First-principles data

MACE-MPA-0 (machine-learned potential) gives AlPdPtMg (F4̄3m) a bulk modulus of 137 GPa.
r2SCAN gives Ta replacing Zr in Ga₄V₂Zr (I4/mmm) (substituted fraction x = 1/4) a density of states within about 0.4 eV of the Fermi level of 0.459 states/eV per atom.
revTPSS predicts that GaRhSb (F4̄3m) has a density of states within about 0.4 eV of the Fermi level of 0.395 states/eV per atom.
HSE06 predicts that Ti substituting for Sr in SrSnO3 (Imma) (1 in 8) has a theoretical widest gap near the Fermi level of 1.873 eV and a theoretical gap between filled and empty levels of 1.123 eV. In experiments on undoped SrSnO3 (Pnma), the band gap is 4.16 eV.
HSE06 gives AlZr₂Hf₄As₂ (Amm2) an energy of formation of -0.7 eV per atom.
HSE06 predicts that a GaNiPtSc(101̄0) slab (P6₃mc) (film thickness 7.2 Å) has a density of states within about 0.2 eV of the Fermi level of 0.450 states/eV per atom.
PBEsol predicts that a neutral O interstitial in UCdO4 (Cmmm) (24-atom cell) has a largest shift of a host atom of 0.690 Å.
HSE06 gives an InBi₃S₆(010) slab (P2₁/m) (film thickness 6.0 Å) an ionization potential of 6.2 eV.
r2SCAN gives VTa₂O₆ (P4₂/mnm) (remark: not the ground state) a largest spin moment on one atom of 2.215 μB.
HSE06 predicts that the (110) surface of In2GaAlSe6 (C2/c) (8.7 Å film) has an electron affinity of 4.1 eV.
PBEsol predicts that a Ni₅Fe₄(010) slab (Immm) (film thickness 17.6 Å) has a density of states within about 0.2 eV of the Fermi level of 0.981 states/eV per atom, a spin polarisation near the Fermi level of -66.68 % and a largest spin moment on one atom of 2.892 μB.
SevenNet-l3i5 (machine-learned potential) gives Ba2CaB2S6 (C2/m) (remark: without LO-TO splitting) a top optical phonon of 836 cm⁻¹.
r2SCAN+D4+SOC gives ordered Cs₀.₅K₀.₅ZnAs (P3̄m1) a hole mass (harmonic mean over directions) of 0.115 m_e.
r2SCAN predicts that Ba₄SbAsH₂ (Imma) has a mean electron mass of 0.27 electron masses.
PBEsol predicts that In₅Hf₂Lu (Cmmm) has a density of states within about 0.4 eV of the Fermi level of 0.608 states/eV per atom, a shear modulus (Hill average) of 39.10 GPa, a Young's modulus (Hill average) of 101.7 GPa, a highest zone-centre vibration of the computed cell of 164.1 cm⁻¹, an energy of mixing from Lu3In5 and Hf3In5 in the Cmmm structure of 58.10 meV/atom and a Poisson's ratio (Hill average) of 0.300.
r2SCAN predicts that the (11-20) surface of CsScGeBr6 (P312) (7.0 Å film) has an electron affinity of 3.5 eV.